DFT (r2SCAN) gives zirconium substituting for boron in cubic BN in No. 216 (neutral, 1 unpaired electron) a distance from Zr to N (the 2 nearest N) of 1.91 Å and a distance from Zr to N (the 3rd to 4th nearest N) of 1.98 Å.